Calculated properties

TiP2S6 [R3]
functional: r²SCAN+rVV10 and r²SCAN
elastic constant (C15): 2.4 GPa

ErCsSiS4 [P212121]
functional: r²SCAN+rVV10 and r²SCAN
elastic constant (C44): 12.0 GPa
elastic constant (C55): 6.6 GPa
elastic constant (C66): 17.7 GPa

VGaO4 [I-4]
functional: r2SCAN meta-GGA
elastic constant (C16): -2.6 GPa

CdBeSi2As4 [I-4]
functional: r2SCAN meta-GGA
elastic constant (C11): 119 GPa
elastic constant (C12): 50.9 GPa
elastic constant (C13): 54.5 GPa
elastic constant (C33): 118 GPa
elastic constant (C44): 58.8 GPa
elastic constant (C66): 56.7 GPa

Li2CaGeO4 [I-42m]
functional: r2SCAN meta-GGA
elastic constant (C11): 224 GPa
elastic constant (C12): 51.7 GPa
elastic constant (C13): 66.9 GPa
elastic constant (C33): 92.2 GPa
elastic constant (C44): 59.1 GPa
elastic constant (C66): 41.7 GPa

6H-ZnSe [P63mc]
functional: r2SCAN meta-GGA
elastic constant (C11): 108 GPa
elastic constant (C12): 49.5 GPa
elastic constant (C13): 37.5 GPa
elastic constant (C33): 123 GPa
elastic constant (C44): 25.7 GPa

AlFeCoO4 [P4122]
functional: r²SCAN+U and HSE06
elastic constant (C11): 333 GPa
elastic constant (C12): 100 GPa
elastic constant (C13): 160 GPa
elastic constant (C33): 264 GPa
elastic constant (C44): 116 GPa
elastic constant (C66): 54.0 GPa

Cu2CdSiTe2Se2 [Fmm2]
functional: r²SCAN+rVV10 and r²SCAN
elastic constant (C11): 101 GPa
elastic constant (C12): 34.1 GPa
elastic constant (C13): 53.5 GPa
elastic constant (C22): 106 GPa
elastic constant (C23): 50.7 GPa
elastic constant (C33): 78.0 GPa

WZn2MgN4 [I-42m]
functional: r2SCAN meta-GGA
elastic constant (C11): 220 GPa
elastic constant (C12): 119 GPa
elastic constant (C13): 123 GPa
elastic constant (C33): 197 GPa
elastic constant (C44): 88.5 GPa
elastic constant (C66): 92.2 GPa

Cd(OH)2 [Cm]
functional: r2SCAN meta-GGA
elastic constant (C11): 86.7 GPa
elastic constant (C12): 54.6 GPa
elastic constant (C13): 55.8 GPa
elastic constant (C22): 93.7 GPa
elastic constant (C23): 44.6 GPa
elastic constant (C33): 85.7 GPa

Hf2P2O12S [Cc]
functional: r2SCAN meta-GGA
elastic constant (C44): 50.4 GPa
elastic constant (C55): 48.6 GPa
elastic constant (C66): 46.0 GPa
elastic constant (C15): -2.9 GPa
elastic constant (C25): -20.0 GPa
elastic constant (C35): -12.4 GPa

TaCsB2O6 [Pmn21]
functional: r2SCAN meta-GGA
elastic constant (C11): 181 GPa
elastic constant (C12): 55.0 GPa
elastic constant (C13): 54.8 GPa
elastic constant (C22): 135 GPa
elastic constant (C23): 51.5 GPa
elastic constant (C33): 135 GPa

IOF3 [P212121]
functional: r²SCAN+rVV10 and r²SCAN
elastic constant (C11): 25.0 GPa
elastic constant (C12): 9.4 GPa
elastic constant (C13): 11.2 GPa
elastic constant (C22): 33.8 GPa
elastic constant (C23): 16.6 GPa
elastic constant (C33): 35.5 GPa

MnP2S6 [C2]
functional: r²SCAN+rVV10 and HSE06
elastic constant (C11): 93.4 GPa
elastic constant (C12): 23.3 GPa
elastic constant (C13): 3.1 GPa
elastic constant (C22): 93.4 GPa
elastic constant (C23): 3.8 GPa
elastic constant (C33): 33.8 GPa

WMnMg2O6 [R3]
functional: r²SCAN+U and HSE06
elastic constant (C15): 4.4 GPa

Cu2B2Se3S [C2]
functional: r2SCAN meta-GGA
elastic constant (C46): -3.3 GPa

Ru3Ti2Sb2 [R3m]
functional: r2SCAN meta-GGA
elastic constant (C11): 329 GPa
elastic constant (C12): 133 GPa
elastic constant (C13): 126 GPa
elastic constant (C33): 313 GPa
elastic constant (C44): 86.3 GPa
elastic constant (C14): 3.3 GPa

Ag2CdGeS4 [Pna21]
functional: r2SCAN meta-GGA
elastic constant (C44): 14.4 GPa
elastic constant (C55): 12.9 GPa
elastic constant (C66): 14.1 GPa

defect chalcopyrite CdAl2S4 [I-4]
functional: r2SCAN meta-GGA
elastic constant (C11): 64.2 GPa
elastic constant (C12): 29.3 GPa
elastic constant (C13): 37.2 GPa
elastic constant (C33): 60.0 GPa
elastic constant (C44): 34.6 GPa
elastic constant (C66): 30.5 GPa

TaSrO2N [Cc]
functional: r2SCAN meta-GGA
elastic constant (C44): 61.4 GPa
elastic constant (C55): 106 GPa
elastic constant (C66): 74.2 GPa
elastic constant (C15): 18.3 GPa
elastic constant (C25): 26.0 GPa
elastic constant (C35): 23.3 GPa

MgP3O9 [Cc]
functional: r²SCAN and HSE06
elastic constant (C46): 1.0 GPa

MnHf(SO4)3 [R3c]
functional: r²SCAN+U and HSE06
elastic constant (C11): 89.9 GPa
elastic constant (C12): 38.8 GPa
elastic constant (C13): 75.2 GPa
elastic constant (C33): 110 GPa
elastic constant (C44): 50.8 GPa
elastic constant (C14): -14.9 GPa

SiP2S6 [R3]
functional: r²SCAN+rVV10 and r²SCAN
elastic constant (C11): 118 GPa
elastic constant (C12): 28.9 GPa
elastic constant (C13): 0.8 GPa
elastic constant (C33): 36.8 GPa
elastic constant (C44): 7.2 GPa
elastic constant (C14): -0.8 GPa

CuMn2InSe4 [I-42m]
functional: r²SCAN+rVV10 and HSE06
elastic constant (C11): 72.8 GPa
elastic constant (C12): 51.4 GPa
elastic constant (C13): 52.3 GPa
elastic constant (C33): 75.1 GPa
elastic constant (C44): 24.8 GPa
elastic constant (C66): 25.4 GPa

V3LaO9 [C2221]
functional: r2SCAN meta-GGA
elastic constant (C11): 117 GPa
elastic constant (C12): 41.9 GPa
elastic constant (C13): 12.7 GPa
elastic constant (C22): 75.7 GPa
elastic constant (C23): 3.1 GPa
elastic constant (C33): 69.7 GPa

Cu2CdGeTe2S2 [C2]
functional: r2SCAN meta-GGA
elastic constant (C11): 94.1 GPa
elastic constant (C12): 52.0 GPa
elastic constant (C13): 39.4 GPa
elastic constant (C22): 85.3 GPa
elastic constant (C23): 52.7 GPa
elastic constant (C33): 94.3 GPa

Ti2Ca3O7 [Imm2]
functional: r2SCAN meta-GGA
elastic constant (C11): 301 GPa
elastic constant (C12): 103 GPa
elastic constant (C13): 67.5 GPa
elastic constant (C22): 278 GPa
elastic constant (C23): 94.6 GPa
elastic constant (C33): 161 GPa

LaBS3 [Pna21]
functional: r2SCAN meta-GGA
elastic constant (C44): 37.2 GPa
elastic constant (C55): 31.7 GPa
elastic constant (C66): 25.4 GPa

NaSnP [P63mc]
functional: r²SCAN+rVV10 and r²SCAN
elastic constant (C11): 90.3 GPa
elastic constant (C12): 21.1 GPa
elastic constant (C13): 17.2 GPa
elastic constant (C33): 46.5 GPa
elastic constant (C44): 15.7 GPa

Mg2CdZnSe4 [I-42m]
functional: r²SCAN+rVV10 and r²SCAN
elastic constant (C11): 70.6 GPa
elastic constant (C12): 48.8 GPa
elastic constant (C13): 48.1 GPa
elastic constant (C33): 68.0 GPa
elastic constant (C44): 26.9 GPa
elastic constant (C66): 27.5 GPa

CoCs2SiO4 [Cmc21]
functional: r²SCAN+U and HSE06
elastic constant (C11): 104 GPa
elastic constant (C12): 27.0 GPa
elastic constant (C13): 21.6 GPa
elastic constant (C22): 45.2 GPa
elastic constant (C23): 27.4 GPa
elastic constant (C33): 68.7 GPa

KH2PO4 [Fdd2]
functional: r2SCAN meta-GGA
elastic constant (C11): 41.8 GPa
elastic constant (C12): 29.0 GPa
elastic constant (C13): 14.7 GPa
elastic constant (C22): 42.8 GPa
elastic constant (C23): 14.8 GPa
elastic constant (C33): 58.1 GPa